Crystal; Space group; Case; Method; Remark; Result; experiment
orthorhombic InBr; #63; -2% uniaxial strain along [100]; rev-vdW-DF2; -; "distance from In to its farthest first-shell neighbor 3.841 Å; average lateral strain 0.752 %"; -
cubic ordered Al₀.₇₅In₀.₂₅As; #215; +0.5% uniaxial strain along [110]; HSE06@PBE; -; calculated VBM–CBM gap 1.85 eV; -
orthorhombic Rb₃PdVO₄; #63; -; PBE+U; -; V/N 20.3 Å3/atom; -
RbSn2As3O12; R-3; -; MACE-MPA-0 (machine-learned potential); -; V/N 15.5 Å3/atom; -
2H-SiC; P63mc; +1.5% biaxial strain in the (0001) plane; GFN1-xTB (tight binding); -; "total energy per atom referenced to zero strain 7.572 meV per atom; mean in-plane stress σ_∥ (positive = tensile) 6.970 GPa"; -
MoWSe4; -; sheet; DFT (PBE); -; electron affinity χ 5.02 eV; -
monoclinic In₃Ga₂AlN₆; #8; -; SevenNet-0 (machine-learned potential); -; formation enthalpy -0.31 eV/atom; -
zinc-blende AlN; -; -1% uniaxial strain along [001]; DFT (PBE); -; "total energy per atom referenced to zero strain 0.604 meV per atom; uniaxial normal stress (compression negative) -1.729 GPa"; -
Na2LaYO4; C2/m; -3% uniaxial strain along [100], other dimensions held; DFT (PBEsol); -; "direction-averaged hole mass m_h (harmonic mean) 1.422 m_0; total energy per atom referenced to zero strain 4.221 meV per atom; uniaxial normal stress (compression negative) -3.091 GPa"; -
trigonal Al₃B₃N₄As₂; #156; -; PET-OMAD-S+D3(BJ) (machine-learned potential); without LO-TO splitting; ω_max(Γ) 1144 cm^-1; -
rhombohedral Cs₄HgNi₃F₁₂; #166; -; DFT (PBEsol); -; formation enthalpy -2.11 eV/atom; -
10H-ZnS; #186; -1.6% biaxial strain in the (0001) plane; r2SCAN meta-GGA; -; calculated minimum vertical band gap 2.762 eV; ZnS (sphalerite, F-43m): band gap = 3.8 eV (p-type)
monoclinic HgCd₇S₆Se₂; #8; -; HSE06 hybrid DFT; -; calculated VBM–CBM gap 1.57 eV; -
Sn2HfTiO6; Amm2; -2.4% uniaxial strain along [001]; DFT (PBEsol); -; calculated minimum vertical band gap 1.900 eV; -
orthorhombic Ti₃Nb₂VN₆; #38; -; PET-OMat-S (machine-learned potential); -; "G_VRH 138.2 GPa; aggregate Young's modulus Y (VRH) 355.9 GPa; Hill-averaged Poisson ratio 0.288; speed of sound (longitudinal, polycrystalline) 8.457 km s⁻¹; transverse sound velocity v_t of the polycrystalline aggregate 4.613 km s⁻¹; θ_D from the mean sound velocity 713.4 K"; -
orthorhombic CuBiTeSe; #26; -; DFT (PBEsol); -; V/N 26.9 Å3/atom; -